Calculated properties

DFT (PBEsol) run on cubic Mg3CTe in Pm-3m, cubic finished: computed smallest direct gap = 0.725 eV
DFT (PBEsol) run on Al2PBr, sheet finished: mean distance to the nearest neighbour = 2.466 Å, height between the outermost atoms = 8.745 Å, lattice constant a = 3.506 Å, lattice constant b = 4.953 Å, mean distance from the Al site to its first shell of neighbours = 2.496 Å